Computed values

Calculations on WF6/α-quartz SiO2(0001), geminal silanol density 9.7 nm⁻² (coverage 0.70 per nm², intact) with RPA@PBEsol//r2SCAN+rVV10 (remark: not checked against measurements) yield an adsorbate binding energy E_b (more negative = stronger binding) of -0.23 eV. Calculations on substitutional Cl at a site 3.1 Å below the W(100) surface with rev-vdW-DF2 (remark: this method missed its lab check on pure metals) yield a substitutional formation energy E_f (μ_Cl from gaseous HCl minus 1/2 H2, μ_W from bulk solid W) of 4.56 eV and an impurity segregation energy, E(this site) − E(same site type 4.6 Å deep) of -0.53 eV. Calculations on the Si adatom on Si-terminated CuAl2-type Ta2Si(211) (top atoms shifted to the lowest form found in the cut's own cell) with DFT (PBEsol) (remark: not checked against measurements; this form of the face wouldn't be stable in equilibrium) yield an effective energy of formation at 300 °C with respect to the bulk stoichiometric crystal of -0.14 eV. Calculations on gaseous MoCl4(OEt)⁻ (triplet, anion of: tetrachloro(ethoxo)molybdenum) with ωB97X-D3(BJ) yield a Hirshfeld charge on Mo of 0.57 e, a minimum Hirshfeld charge on a single Cl atom of -0.40 e, a Hirshfeld charge of the most positive chlorine atom of -0.28 e, a Hirshfeld partial charge of the ethoxo group of -0.24 e, a Hirshfeld spin density on Mo of 1.64 and a lowest Hirshfeld spin population on a single Cl atom of 0.05. Calculations on amorphous InGaZnO4 containing an H_i defect (Fermi level at the conduction band minimum, against ½H2) with HISS (remark: a learned potential made the glass; not checked against measurements) yield a σ_Ef at the most stable site, over samples, q = +1 of 0.19 eV and a between-sample standard deviation of the formation energy at the energetically most favorable site for charge -1, with the -1 state restricted to the hydride of 0.17 eV. With r2SCAN+rVV10, we obtain for a 2-atom Mo cluster on Cu(100) (lowest form found, unreacted with the surface) (remark: this method missed its lab check) an average adatom–adatom binding energy per atom of the cluster, isolated-adatom reference (positive = attractive) of 1.08 eV, an energy cost of splitting off one atom as an isolated adatom of 2.15 eV, an excess energy per atom relative to the bulk metal of 2.24 eV and an average binding energy per atom of the supported cluster, free-atom reference (positive = bound) of 3.75 eV. Calculations on the gas-phase reaction GaI3 → GaI2 + I with ωB97M(2)//PBE0-D3(BJ) (remark: not checked against measurements) yield an enthalpy of bond dissociation at 298 K of 272.7 kJ/mol. With transition-state theory on HSE06-D3(BJ)//r2SCAN+rVV10, we obtain for the reaction Cl* + B2H6 → H* + B2H5Cl on silicon (100) surface, 2×1 dimer reconstruction, with one chlorine atom on each dimer atom (1.18 nm² cell, gas at 10 Pa) (remark: r2SCAN+rVV10 missed its lab check on sticking probabilities) a k_B T² d ln k/dT for the reaction from the adsorbed state at 250 °C of 1.80 eV, a log k (base 10, k in s⁻¹) for the surface reaction from the adsorbed state at 250 °C of -6.2, a log10 of the reverse rate constant in s⁻¹ at 250 °C of -3.9 and a log10 of the reactive uptake coefficient at 250 °C of -19.4.